When orthorhombic tungstic oxide [Cmcm] (+1.2% uniaxial strain along [001]) is calculated with PBE, the energy relative to the unstrained cell is 2.166 meV/atom and the uniaxial stress, positive in tension is 4.215 GPa. We ran PBEsol on monoclinic In2Ga2As3Sb [Cm] (-4.5% biaxial strain in the (001) plane) and found that its energy relative to the unstrained cell is 34.28 meV/atom and its mean in-plane stress, positive in tension is -4.513 GPa.